Computed values

formula & symmetry & method & remark & result \\
\hline
tetragonal B4Ir4Sm & P42/n, #86 & r²SCAN & metallic, and in good metals electrons carry most of the heat & ratio of bulk modulus to shear modulus 3.08; longitudinal acoustic velocity 5.08 km s⁻¹; vt 2.42 km s⁻¹; average acoustic velocity 2.72 km s⁻¹; Debye temperature TD 346 K; κL,min 1.0 W/mK \\
hexagonal IrMg3Rh2Y3 & P-62m, #189 & r²SCAN & metallic, and in good metals electrons carry most of the heat & ratio of bulk modulus to shear modulus 2.45; longitudinal acoustic velocity 4.57 km s⁻¹; vt 2.35 km s⁻¹; average acoustic velocity 2.63 km s⁻¹; Debye temperature TD 286 K; κL,min 0.69 W/mK \\
tetragonal Ge2Pt7Ti & I4/mmm, #139 & r²SCAN & - & atomic volume 16.0 Å^3/atom \\
tetragonal Au5ScZn4 & P4/mmm, #123 & r²SCAN & - & ε2 at 0.5 eV excluding the intraband (Drude) term 156; ε2 at 0.75 eV excluding the intraband (Drude) term 54; ε2 at 1 eV excluding the intraband (Drude) term 26; ε2 at 1.25 eV excluding the intraband (Drude) term 14; ε2 at 1.5 eV excluding the intraband (Drude) term 9.7; ε2 at 2 eV excluding the intraband (Drude) term 12 \\